Computed values

Task: estimate the PBEsol ΔSCF on HSE06 geometries result for an O atom (bonded to 1 H at 0.97 Å and 2 In at 2.09 to 2.13 Å; bonded to the added H; 0.9 Å into the amorphous InGaZnO4 from the interface) at a Ga vacancy with added 2 H (charge +1; 2.1 Å into the amorphous InGaZnO4 from the interface) in a stack of a-SiO2-coated a-InGaZnO4 (remark: atoms' shifts narrowly missed their lab check; one small model of the interface; includes a wider rearrangement of the stack; an unsure alignment; atoms move off their sites).
Answer: ΔEB(O 1s) referenced to the average line position inside the a-InGaZnO4 layer without the defect 1.23 eV, initial-state term of the O 1s XPS chemical shift, measured from the mean peak position within the amorphous InGaZnO4 layer of the model without the defect 0.36 eV and O 1s CLS, screening part (ref. mean line inside defect-free a-InGaZnO4) 0.87 eV

Task: estimate the HSE06 ΔSCF on r2SCAN geometries result for an O atom (neighbours In at 2.10 Å (which has 5 O), In at 2.11 Å (5 O), In at 2.14 Å (5 O); 2.44 Å from the defect) at an O vacancy holding two H (charge 0; as two H on metals; the missing O was bonded to 4 In; nearest metals In at 2.1 Å, In at 2.3 Å, In at 2.4 Å, In at 2.8 Å and Zn at 3.7 Å) in amorphous In-Zn oxide (In:Zn = 2:1) (remark: not checked against measurements; a learned potential made the glass).
Answer: O 1s core-level shift (CLS) from the mean O binding energy in the pristine film -0.26 eV

Q: What does HSE06 ΔSCF on r2SCAN geometries give for an O atom (neighbours Ga at 1.84 Å (which has 4 O), Ga at 1.88 Å (4 O), In at 2.15 Å (4 O); 3.6 Å from the defect) at an O vacancy holding one H (charge -1; as H on metal; the missing O was bonded to 1 In and 2 Ga; nearest metals Ga at 1.4 Å, Ga at 1.6 Å, In at 2.4 Å, Ga at 2.8 Å and Ga at 3.4 Å) in amorphous indium gallium oxide with an atomic In:Ga ratio of 1:5 (remark: not checked against measurements; a learned potential made the glass; metals trap two of the electrons, and in HSE06 such forms are almost never as stable as charge +1; without the cell's charged background, about 0.2 eV higher per unit of positive charge)?
A: The O 1s core-level shift (CLS) from the mean O binding energy in the pristine film is 0.15 eV.

Q: What does HSE06 ΔSCF on r2SCAN geometries give for a Zr–Zr defect pair (Zr_Hf–Zr_Hf) in baddeleyite-type HfO2 (charge 0, atom: O with 2 Zr at 2.15 to 2.25 Å and 2 Hf at 2.16 to 2.23 Å, 2.2 Å from the defect) (remark: such values missed their lab check)?
A: The O 1s XPS chemical shift vs. the equivalent site in the defect-free crystal is 0.00 eV and the ΔEB(O 1s) relative to the perfect-crystal O site average is 0.26 eV.